Formula & Space group & Case & Theory & Remark & Common logarithm of the permeability coefficient in atoms per metre per second at 100 °C & Common logarithm of the permeability coefficient in atoms per metre per second at 400 °C & Common logarithm of the permeability coefficient in atoms per metre per second at 800 °C \\
\hline
vanadium disilicide & P6$_{2}$22 & Br hopping between interstitial positions, ground state Br_Si with the Si atom pushed out, fast direction lying in (001), p(Br$_{2}$) = 1 bar, infinite dilution, compound formation suppressed & PBEsol + harmonic transition-state theory on rescaled r2SCAN geometries and vibrations & not checked against measurements; the lowest interstitial has a host atom off its site, which may take a high barrier to reach; in the undisturbed crystal it would dissolve less, bind to vacancies much more strongly and perhaps move faster; the small cell strains the saddle, raising its energy & -106.3 & -51.6 & -26.2 \\
Ta$_{5}$N$_{6}$ & P6$_{3}$/mcm & F hopping between interstitial positions, along [001], the fastest diffusion direction, p(HF) = p(H$_{2}$) = 1 bar, assuming a dilute solution and no compound formation & PBEsol + harmonic transition-state theory on rescaled r2SCAN geometries and vibrations & not checked against measurements; the real crystal is probably full of vacancies, unlike this ideal one; one saddle of the network is mostly a move of host atoms, with an assumed prefactor & -55.2 & -23.0 & -8.0 \\
Ta2N & P-31m & B migration by the interstitial mechanism, at rest B takes a site of N and pushes that atom out, in the fastest direction, within the (001) plane, under 1 bar each of B2H6 and H2, as if the solution stayed dilute and no compound formed & RPBE + harmonic transition-state theory on rescaled r2SCAN geometries and vibrations & not checked against measurements; the lowest interstitial has a host atom off its site, which may take a high barrier to reach; in the undisturbed crystal it would dissolve less, bind to vacancies more strongly and perhaps move faster; reaching this path from the most stable site may cost more; beyond the dilute limit, so only a formal value & -13.1 & 4.9 & 13.3 \\
Nb2N & P-31m & Cl migration by the interstitial mechanism, at rest Cl takes a site of N and pushes that atom out, in the fastest direction, within the (001) plane, under 1 bar of Cl2, as if the solution stayed dilute and no compound formed & r2SCAN+rVV10 + harmonic transition-state theory on rescaled r2SCAN geometries and vibrations & not checked against measurements; the lowest interstitial has a host atom off its site, which may take a high barrier to reach; in the undisturbed crystal it would dissolve less, bind to vacancies more strongly and perhaps move faster; the small cell strains the saddle, raising its energy; reaching this path from the most stable site may cost more & -44.2 & -17.1 & -4.4 \\
rhodium silicide & Pnma & S hopping between interstitial positions, S kicks out Si and occupies its site en route, parallel to [010], the direction of fastest transport, in 1 bar S$_{2}$, dilute-solution approximation, ignoring compound precipitation & PBEsol + harmonic transition-state theory on rescaled r2SCAN geometries and vibrations & not checked against measurements & -37.6 & -13.1 & -1.6 \\
vanadium nitride & P$\bar{6}$m2 & F hopping between interstitial positions, F pushing N off its site, fastest, nearly isotropic direction, partial pressures of HF and H$_{2}$ both 1 bar, treated as dilute with compound formation neglected & r2SCAN + harmonic transition-state theory & not checked against measurements; a lower path may have been missed & -100.4 & -47.7 & -23.2 \\
ruthenium dioxide & P4$_{2}$/mnm & N hopping between interstitial positions, N_O at rest (O ejected), p(N$_{2}$) = 1 bar, infinite dilution, compound formation suppressed & r2SCAN + harmonic transition-state theory & not checked against measurements; run without spin, though r2SCAN would give the crystal moments & -53.4 & -21.4 & -6.5 \\
molybdenum mononitride & Pnma & He hopping between interstitial positions, [010] direction (fastest transport), He partial pressure 1 bar, extrapolated from infinite dilution, compounds not considered & r2SCAN+rVV10 + harmonic transition-state theory on rescaled r2SCAN geometries and vibrations & not checked against measurements; the defect's cell may have distorted, which slightly raises its energy & -56.8 & -24.6 & -9.6 \\